the gas-phase ion-pair formation e⁻ + NbO(OH)(OiPr)2 → NbO(OiPr)2⁺ + OH⁻ + e⁻
functional: ωB97M-V//ωB97X-D3(BJ)
remark: not checked against measurements
thermochemical onset at 0 K: 10.29 eV

gas-phase dissociative electron attachment e⁻ + V(SiMe3)Cl3 → V(SiMe3)Cl2⁻ + Cl
functional: r2SCAN-D4//ωB97X-D3(BJ)
remark: not checked against measurements
thermochemical onset at 0 K: 1.69 eV

gas-phase ion-pair formation e⁻ + FeCpEt(CO)2 → FeEt(CO)2⁺ + Cp⁻ + e⁻
functional: B2GP-PLYP-D3(BJ)//ωB97X-D3(BJ)
remark: not checked against measurements; spin-contaminated
thermochemical onset at 0 K: 9.34 eV

gas-phase dissociative electron attachment e⁻ + BMe2(CH2tBu) → BMe2⁻ + CH2tBu
functional: CCSD(T)//ωB97X-D3(BJ)
remark: not checked against measurements
thermochemical onset at 0 K: 4.09 eV

the gas-phase dissociative electron attachment e⁻ + SiF3(iPr-amd) → SiF2(iPr-amd)⁻ (rearranged) + F, iPr-amd: N,N'-diisopropylacetamidinato
functional: ωB97M-V//ωB97X-D3(BJ)
remark: not checked against measurements
thermochemical onset at 0 K: 5.07 eV

gas-phase ion-pair formation e⁻ + LaCl2(OSiMe3) → LaCl2⁺ + OSiMe3⁻ + e⁻
functional: ωB97M-V//ωB97X-D3(BJ)
remark: not checked against measurements
thermochemical onset at 0 K: 8.78 eV

gas-phase ion-pair formation e⁻ + CrCp(OH) → CrCp⁺ + OH⁻ + e⁻
functional: CCSD(T)//ωB97X-D3(BJ)
remark: not checked against measurements
thermochemical onset at 0 K: 9.15 eV

gas-phase dissociative electron attachment e⁻ + CrO2Et2 → CrO2Et⁻ (rearranged) + C2H5
functional: B2GP-PLYP-D3(BJ)//ωB97X-D3(BJ)
remark: not checked against measurements; the double hybrid and the other functionals disagree
thermochemical onset at 0 K: 0.79 eV

gas-phase ion-pair formation e⁻ + GeCl2(NMe2) → GeCl2⁻ + NMe2⁺ (rearranged) + e⁻
functional: r2SCAN-D4//ωB97X-D3(BJ)
remark: not checked against measurements
thermochemical onset at 0 K: 5.73 eV

gas-phase dissociative electron attachment e⁻ + MgCpPh → MgPh⁻ + Cp
functional: ωB97M-V//ωB97X-D3(BJ)
remark: not checked against measurements
thermochemical onset at 0 K: 2.48 eV

the gas-phase dissociative ionization e⁻ + HfF2(NMe2) → HfF2 + NMe2⁺ (rearranged) + 2 e⁻
functional: ωB97M-V//ωB97X-D3(BJ)
remark: not checked against measurements; the spin-orbit correction may lower a closed shell slightly too much
thermochemical onset at 0 K: 9.55 eV

gas-phase dissociative ionization e⁻ + Sc(iPr)Cl2 → Sc(iPr)Cl + Cl⁺ + 2 e⁻
functional: r2SCAN-D4//ωB97X-D3(BJ)
remark: not checked against measurements
thermochemical onset at 0 K: 18.42 eV

the gas-phase dissociative electron attachment e⁻ + ZnCl2(SMe2) → ZnCl(SMe2)⁻ (as loosely held pieces) + Cl
functional: CCSD(T)//ωB97X-D3(BJ)
remark: not checked against measurements
thermochemical onset at 0 K: 2.73 eV

gas-phase dissociative ionization e⁻ + GaMe2(hmds) → GaMe(hmds)⁺ + CH3 + 2 e⁻, hmds: bis(trimethylsilyl)amido
functional: PBE0-D3(BJ)//ωB97X-D3(BJ)
remark: not checked against measurements
thermochemical onset at 0 K: 8.56 eV

gas-phase dissociative electron attachment e⁻ + PtMe2(PMe3) → PtMe2⁻ + PMe3
functional: PBE0-D3(BJ)//ωB97X-D3(BJ)
remark: not checked against measurements
thermochemical onset at 0 K: 0.97 eV

the gas-phase ion-pair formation e⁻ + Sn(OEt)4 → Sn(OEt)3⁻ + OEt⁺ (rearranged) + e⁻
functional: r2SCAN-D4//ωB97X-D3(BJ)
remark: not checked against measurements
thermochemical onset at 0 K: 6.33 eV

gas-phase dissociative electron attachment e⁻ + MnCp(CO)2(NH3) → Mn(CO)2(NH3) + Cp⁻
functional: B2GP-PLYP-D3(BJ)//ωB97X-D3(BJ)
remark: not checked against measurements; the double hybrid and the other functionals disagree
thermochemical onset at 0 K: 3.58 eV

gas-phase dissociative ionization e⁻ + Sb(NMe2)3 → Sb(NMe2)2 + NMe2⁺ (rearranged) + 2 e⁻
functional: ωB97M-V//ωB97X-D3(BJ)
remark: not checked against measurements
thermochemical onset at 0 K: 8.08 eV

gas-phase dissociative ionization e⁻ + SiPhF3 → SiPhF2 + F⁺ + 2 e⁻
functional: CCSD(T)//ωB97X-D3(BJ)
remark: not checked against measurements
thermochemical onset at 0 K: 24.39 eV

gas-phase ion-pair formation e⁻ + LaCl3(NMe3) → LaCl2(NMe3)⁺ + Cl⁻ + e⁻
functional: ωB97M-V//ωB97X-D3(BJ)
remark: not checked against measurements
thermochemical onset at 0 K: 7.05 eV

gas-phase dissociative electron attachment e⁻ + LaCl2(OiPr) → LaCl(OiPr) + Cl⁻
functional: CCSD(T)//ωB97X-D3(BJ)
remark: not checked against measurements
thermochemical onset at 0 K: 1.72 eV

gas-phase dissociative ionization of Mo(CO)5(thf) forming THF⁺ and neutral Mo(CO)5 plus 2 e⁻, thf: tetrahydrofuran
functional: B2GP-PLYP-D3(BJ)//ωB97X-D3(BJ)
remark: not checked against measurements
thermochemical onset at 0 K: 10.58 eV

the gas-phase ion-pair formation e⁻ + NbF5(py) → NbF5⁻ + pyridine⁺ + e⁻, py: pyridine
functional: PBE0-D3(BJ)//ωB97X-D3(BJ)
remark: not checked against measurements
thermochemical onset at 0 K: 8.39 eV

gas-phase ion-pair formation e⁻ + Al(EtCp)Me → Al(EtCp)⁺ + CH3⁻ + e⁻
functional: CCSD(T)//ωB97X-D3(BJ)
remark: not checked against measurements
thermochemical onset at 0 K: 8.42 eV